orthorhombic C2Br3N [No. 36], at 3 GPa / HSE06+D3 / atomic volume: 21 A^3/atom
MgCo6As4 [P-6m2] / DFT (PBEsol) / atomic volume: 12 A^3/atom
CdSr4O5 [C2/m] / PET-MAD-S 1.6 (machine-learned potential) / atomic volume: 16 A^3/atom
cubic GaCoRuTa [No. 216] / MACE-MPA-0 (machine-learned potential) / atomic volume: 14 A^3/atom